First-principles data

According to r²SCAN, Ba2GdBiO6 (space group C2/m) has a shortest Bi–O bond length of 2.10 Å, a shortest Gd–O bond length of 2.26 Å and a shortest Ba–O bond length of 2.73 Å.

According to r²SCAN, Rb2HfO2(OH)2 (space group #12) has a shortest O–H bond length of 0.97 Å, a shortest Hf–O bond length of 2.09 Å and a shortest Rb–O bond length of 2.93 Å.

At the r²SCAN level, Y6Zn2S (space group P21/c) shows a shortest Y–S bond length of 2.71 Å and a shortest Y–Zn bond length of 2.95 Å.

At the r2SCAN+U level, Ra2UO4 (space group #55) shows a shortest U–O bond length of 2.18 Å and a shortest Ra–O bond length of 2.76 Å.

According to r²SCAN, CsPaH2F8 (space group #147) has a shortest H–F bond length of 0.94 Å, a shortest Pa–F bond length of 2.11 Å and a shortest Cs–F bond length of 3.11 Å.

At the r²SCAN level, ScAgAl (space group P63/mmc) shows a shortest Ag–Al bond length of 2.60 Å and a shortest Sc–Ag bond length of 3.05 Å.

At the r2SCAN+U level, Na2CuRhF8 (space group C2/m) shows a shortest Cu–F bond length of 1.83 Å, a shortest Rh–F bond length of 1.89 Å and a shortest Na–F bond length of 2.21 Å.

At the r²SCAN level, Tl2CrNpO8 (space group Cmmm) shows a shortest Cr–O bond length of 1.85 Å, a shortest Np–O bond length of 2.03 Å and a shortest Tl–O bond length of 2.21 Å.